MoRuAl in I4mm
functional: MS2
E_f: -0.4 eV/atom

Hf2SSe5Sn in P3m1, No. 156
functional: LDA
calculated electronic band gap: 0.3 eV

W2NbB2 in P4/mbm
functional: GGA-PBEsol
E_f: -0.4 eV/atom

TaMo5Pt2 in P-4m2
functional: r²SCAN
DOS within ~0.2 eV of EF: 1.023 states/eV per atom